Simulation summary

When RbNaPtF6 (P312) is calculated with hybrid DFT (HSE06), the computed energy band gap is 5.1 eV.